DFT results

Compound  Space group  Theory  Result
BaSn2O3  C2  HSE  theoretical smallest direct band-gap energy E_g,dir 2.66 eV; theoretical electronic band gap E_g with SOC included 2.42 eV; theoretical min. direct gap (incl. SOC) 2.63 eV
MgCuAuGa  F-43m  r²SCAN  Cu 3d orbital occupancy per atom 9.8; barycentre of the filled part of the Cu 3d band referenced to the Fermi energy -3.38 eV; Au 5d orbital occupancy per atom 9.7; barycentre of the filled part of the Au 5d band referenced to the Fermi energy -5.73 eV; Ga 4s orbital occupancy per atom 1.5; barycentre of the filled part of the Ga 4s band referenced to the Fermi energy -7.08 eV
Cs4KLiFe2F12  R-3m  r2SCAN+U  critical temperature for antiferromagnetic order 0.46 K; MFA critical temperature T_c 0.82 K; asymptotic Curie temperature -1.1 K; energy width of the spin-wave spectrum 0.098 meV
Sr2TiO3F2  P4/nmm  r2SCAN shifted to the HSE06 gap  long-wavelength limit of the optical refractive index n_∞ 1.82; ion-clamped dielectric constant 3.30; optical constant n at 589 nm 1.85; Δn(λ → ∞) 0.002; optical birefringence at 589 nm 0.011; Abbe number V_d 34